First-principles data

Within optB88-vdW, the (11-20) facet of F6 Pd1 Sr1 (space group No. 166) (7.3 Å film) is found to have an electron affinity (EA) of 6.4 eV.

The (1 0 0) facet of Pb3 S3 Se2 Sn2 (space group No. 107) (8.4 Å film) was studied in GGA-PBEsol, where its electron affinity (EA) equals 3.7 eV.

Within N12-SX, the (0 1 0) facet of ordered Cd<sub>0.4</sub>Zn<sub>0.6</sub>Se<sub>0.4</sub>Te<sub>0.6</sub> (space group No. 8) (4.3 Å film) is found to have an electron affinity (EA) of 2.8 eV.

Within r2SCAN+D4, the (0 0 1) facet of anticotunnite magnesium silicide (4.0 Å film) is found to have an electron affinity (EA) of 3.0 eV.

Within r²SCAN, the (110) surface of Sr2ZnPAs (space group Cmc21) (16.3 Å film) is found to have an electron affinity (EA) of 1.7 eV.

The (1 1 0) facet of Be1 C1 N2 (space group No. 122) (8.1 Å film) was studied in GGA-PBEsol, where its electron affinity (EA) equals 2.3 eV.

Within rVV10, a sheet of ScSb5Se3Te6 (space group Cm) (1 layer) (remark: doubtful) is found to have an electron affinity (EA) of 4.6 eV.

A slab cut parallel to the (100) plane of Ag1 Mg1 Rb1 Te2 (about 9 Å thick, with S for the outermost Te) was studied in GAM, where its electron affinity (EA) equals 2.8 eV.

Within HSE, H substituting for O (3-fold site) in a sheet of PdSeO3 (1 in 18) (remark: doubtful: it relaxed to a cell whose proportions differ from the given one's by over 8%) is found to have an electron affinity (EA) of 4.4 eV.

Within r2SCAN+D3(BJ)-ATM, the (010) surface of Ca2VO4 (space group Pbam) (13.7 Å film) is found to have an electron affinity (EA) of 1.8 eV.

The (0 1 0) facet of Ag2 Hg1 Se3 Si1 Te1 (space group No. 8) (12.5 Å film) was studied in HSE, where its electron affinity (EA) equals 4.5 eV.

The (1 0 0) facet of ordered In<sub>0.8</sub>Ga<sub>0.2</sub>As (space group No. 119) (8.5 Å film) was studied in GGA-PBEsol, where its electron affinity (EA) equals 4.1 eV.

A sheet of Pt5Se7Te3 (space group Cm) (1 layer) was studied in r2SCAN+D3(BJ) (remark: doubtful), where its electron affinity (EA) equals 4.6 eV.

Within TPSS, the (0 0 1) facet of Ir1 P1 Te1 (space group No. 198) (15.1 Å film) is found to have an electron affinity (EA) of 4.5 eV.

The (0 1 0) facet of Al1 N6 Sc5 (space group No. 65) (19.8 Å film) was studied in r²SCAN, where its electron affinity (EA) equals 3.0 eV.

The (0 1 0) facet of ordered Hg<sub>0.4</sub>Zn<sub>0.6</sub>Se<sub>0.8</sub>Te<sub>0.2</sub> (space group No. 160) (6.3 Å film) was studied in r²SCAN, where its electron affinity (EA) equals 4.2 eV.

A slab cut parallel to the (001) plane of As1 Ca1 Li1 (about 8 Å thick, with Ba for the outermost Ca) was studied in r²SCAN, where its electron affinity (EA) equals 1.1 eV.

The (0 0 1) facet of arsenopyrite-type FeAsSe (10.8 Å film) was studied in EV93, where its electron affinity (EA) equals 4.5 eV.

The Cl<sub>I</sub> defect (next to 2 Mg and 1 Sr) in a sheet of I6 Mg2 Sr1 (1 in 18) was studied in HSE, where its electron affinity (EA) equals 2.6 eV.

Within r²SCAN, the (0 1 0) facet of Br5 Fr4 Rb1 (space group No. 71) (10.9 Å film) is found to have an electron affinity (EA) of 1.3 eV.

Within optB86b-vdW, the (11-20) facet of Cu1 Ir1 S2 (space group No. 166) (10.7 Å film) is found to have an electron affinity (EA) of 5.1 eV.

Within GGA-PBEsol, the (11-20) facet of Ag1 Se2 Y1 (space group No. 164) (16.1 Å film) is found to have an electron affinity (EA) of 3.9 eV.

The (11-20) facet of ordered Sn<sub>0.2</sub>Ge<sub>0.8</sub>S<sub>0.4</sub>Te<sub>0.6</sub> (space group No. 160) (4.1 Å film) was studied in LDA, where its electron affinity (EA) equals 4.0 eV.

Within GGA-PBEsol, the (0 1 0) facet of Al1 As1 Ca2 Ge1 (space group No. 11) (4.2 Å film) is found to have an electron affinity (EA) of 3.1 eV.